Co7Ag (space group Fmm2, #42)
functional: r²SCAN
N(E) within ~0.2 eV of E_F: 0.754 states/eV per atom
electron spin polarization in an energy window around E_F: -67.29 %
maximum site-projected spin moment: 1.864 μB

AuHgF5 (space group C2/m)
functional: GGA-PBEsol
N(E) within ~0.2 eV of E_F: 0.453 states/eV per atom

SrRhNiBiSb (space group P4/nmm, #129), sheared by +6.75% between the [100] and [001] axes
functional: GGA-PBEsol
N(E) within ~0.2 eV of E_F: 0.664 states/eV per atom
τ_shear: 2.101 GPa

ScPt2Zn (space group Fm-3m)
functional: mBEEF
N(E) within ~0.2 eV of E_F: 0.499 states/eV per atom
mean magnitude of the group velocity on the Fermi surface: 7.140 10⁵ m/s

Ti3Mo2Cu (space group P4/mmm, #123)
functional: GGA-PBEsol
N(E) within ~0.2 eV of E_F: 1.092 states/eV per atom

Y3SiC (space group Pm-3m, #221)
functional: GGA-PBEsol
N(E) within ~0.2 eV of E_F: 0.409 states/eV per atom

Hf3Zr3PtSb2 (space group P-62m, #189)
functional: mBEEF
N(E) within ~0.2 eV of E_F: 0.606 states/eV per atom

V2Ru (space group P-3m1, #164)
functional: SOGGA11
N(E) within ~0.2 eV of E_F: 0.845 states/eV per atom
mean magnitude of the group velocity on the Fermi surface: 3.843 10⁵ m/s

Sc2InO (space group R-3m), at 4.5 GPa
functional: SCAN
N(E) within ~0.2 eV of E_F: 0.283 states/eV per atom
mean magnitude of the group velocity on the Fermi surface: 5.170 10⁵ m/s

WZnSi2 (space group I-4m2), on the lattice of WZnAl2
functional: GGA-PBEsol
N(E) within ~0.2 eV of E_F: 0.626 states/eV per atom
mean magnitude of the group velocity on the Fermi surface: 4.121 10⁵ m/s
elastic stiffness c13: 81.08 GPa
elastic stiffness c33: 205.0 GPa
elastic stiffness c44: -10.54 GPa

Sr2FeNbO6 (space group C2/m), +2.4% uniaxial strain along [010]
functional: GGA-PBEsol
remark: not the ground state
N(E) within ~0.2 eV of E_F: 0.161 states/eV per atom
electron spin polarization in an energy window around E_F: 2.98 %
maximum site-projected spin moment: 3.813 μB
strain energy: 4.394 meV/atom
uniaxial stress (tension positive): 4.836 GPa

NbV2Sb (space group Cmcm, #63)
functional: DFT-LDA
N(E) within ~0.2 eV of E_F: 0.889 states/eV per atom

MnCu2Ga (space group P4/mmm, #123)
functional: HSE
remark: not the ground state
N(E) within ~0.2 eV of E_F: 0.314 states/eV per atom
electron spin polarization in an energy window around E_F: -29.07 %
maximum site-projected spin moment: 4.107 μB

VTiPtSe6 (space group P3m1, #156)
functional: r2SCAN+rVV10
N(E) within ~0.2 eV of E_F: 0.371 states/eV per atom
electron spin polarization in an energy window around E_F: 51.80 %
maximum site-projected spin moment: 1.519 μB

Sn3Te4 (space group C2/m, #12), at 4.5 GPa
functional: r²SCAN
N(E) within ~0.2 eV of E_F: 0.321 states/eV per atom

anti-CdCl2-type diyttrium carbide, sheared by +3.6% between the [0001] and [11-20] axes
functional: BEEF-vdW
N(E) within ~0.2 eV of E_F: 0.896 states/eV per atom
mean magnitude of the group velocity on the Fermi surface: 2.120 10⁵ m/s
strain energy: 1.297 meV/atom
τ_shear: 0.508 GPa

MoPt2 (space group Immm, #71), (010) biaxial strain, ε = -2%
functional: r²SCAN
N(E) within ~0.2 eV of E_F: 0.583 states/eV per atom
mean magnitude of the group velocity on the Fermi surface: 5.690 10⁵ m/s
strain energy: 17.37 meV/atom
average in-plane stress (tensile positive): -9.752 GPa

Pd3Cu2In2 (space group R-3m, #166), (0001) biaxial strain, ε = +1%
functional: GGA-PBEsol
N(E) within ~0.2 eV of E_F: 0.364 states/eV per atom
strain energy: 2.815 meV/atom
average in-plane stress (tensile positive): 2.877 GPa

Y2BiC2 (space group I4/mmm, #139)
functional: HSE
N(E) within ~0.2 eV of E_F: 0.280 states/eV per atom

Mn2MoS4Se2 (space group P3m1, #156)
functional: WC
N(E) within ~0.2 eV of E_F: 0.419 states/eV per atom
electron spin polarization in an energy window around E_F: 72.40 %
maximum site-projected spin moment: 1.257 μB

BaZnPb2 (space group I4/mmm, #139)
functional: r²SCAN
N(E) within ~0.2 eV of E_F: 0.469 states/eV per atom

Mg7Li (space group P-6m2, #187)
functional: HSE
remark: doubtful: the k-mesh, or the interpolation on it, may be too coarse
N(E) within ~0.2 eV of E_F: 0.352 states/eV per atom

Ta (space group Im-3m)
functional: DFT-LDA
N(E) within ~0.2 eV of E_F: 1.305 states/eV per atom
mean magnitude of the group velocity on the Fermi surface: 6.244 10⁵ m/s

Mg3Pd4Hg2 (space group P-3m1, #164)
functional: MVS
N(E) within ~0.2 eV of E_F: 0.334 states/eV per atom